* defect complex of an oxygen vacancy and an added fluorine atom near the a-Al₂O₃/a-SiO₂ heterointerface, 2.1 Å into the a-Al₂O₃ from interface 1: TASK (remark: one site in one model; a metastable level in HSE06; includes a wider rearrangement of the stack; the same calculation in HSE06 missed its lab check) Fermi level above the amorphous Al₂O₃ VBM at which charge states 0 and -1 have equal formation energy 3.68 eV